[DFT (r2SCAN)] InGa3As2Sb2 [Cmm2], neutral In-on-Ga antisite (site 2 of 2), 32-atom cell: average outward movement of the atoms coordinating the defect site = 0.136 Å, greatest distance moved by any host atom = 0.142 Å